DFT results

Compound  Case  Functional  Remark  Adsorption energy before reaction (negative if bound) [eV]  Reaction energy (from the separated reactants to the product) [eV]
(2×1) Si(100) with H on every dimer atom, one each  etch step (*Si)2(*SiH)SiH + H2(g) → (*Si)(*SiH)SiH2 + *SiH (H2 breaking the Si-Si back bond), 1.18 nm² cell  ωB97M-V//r2SCAN+rVV10 with a CCSD(T) cluster correction  not checked against measurements  -0.07  0.54